We ran r2SCAN on FeRuAl2 [P2/m] and found that its elastic stiffness C44 is 113 GPa, its elastic stiffness C55 is 80.0 GPa, its elastic stiffness C66 is 123 GPa, its elastic stiffness C15 is 34.0 GPa, its elastic stiffness C25 is -1.5 GPa and its elastic stiffness C35 is 15.9 GPa. We ran r2SCAN on V5S8 [C2/m] and found that its elastic stiffness C46 is -7.9 GPa. When VF3·2H2O [P21/c] is calculated with r2SCAN+U+rVV10, the elastic stiffness C44 is 16.3 GPa, the elastic stiffness C55 is 38.2 GPa, the elastic stiffness C66 is 20.0 GPa, the elastic stiffness C15 is -10.4 GPa, the elastic stiffness C25 is -5.7 GPa and the elastic stiffness C35 is -2.8 GPa. We ran r2SCAN+rVV10 on V2Te3 [C2/m] and found that its elastic stiffness C11 is 33.0 GPa, its elastic stiffness C12 is 11.0 GPa, its elastic stiffness C13 is 9.0 GPa, its elastic stiffness C22 is 88.9 GPa, its elastic stiffness C23 is 25.6 GPa and its elastic stiffness C33 is 94.6 GPa.